Calculated properties

With DFT-r2SCAN, we obtain for Na₂ReF₆ (P4₂/mnm) a number of electrons in occupied 5d states per Re atom of 4.3, an occupied Re 5d band centre relative to the VBM of -3.50 eV, a number of electrons in occupied 2p states per F atom of 5.6 and an occupied F 2p band centre relative to the VBM of -5.15 eV.